Simulation summary

## Ga3B4P7 [#119], (100) in-plane biaxial strain of -1%
GGA-PBEsol results
volume per atom: 14.6 Å^3/atom

## Cs4Br3I [Cmmm]
LC-ωPBE results
remark: without LO-TO splitting
highest-frequency Γ mode without LO–TO splitting: 77 cm^-1